DFT results

[HSE06 hybrid DFT] wurtzite beryllium oxide, hafnium at the beryllium position, charge +2 (remark: rough, as a distortion around the defect is nearly unstable): stretching force constant between Hf and O (the 3 nearest O) = 26.4 eV/Å², stretching force constant between Hf and O (the 4th nearest O) = 20.5 eV/Å²
[PBE0-D3(BJ)] gaseous MnF3: dipole moment = 1.39 D, HOMO energy = -9.75 eV, computed HOMO-LUMO gap = 5.01 eV, zero-point energy = 16.3 kJ/mol, standard entropy at 298 K = 314 J/(mol K), harmonic wavenumber of the strongest infrared band = 780 cm-1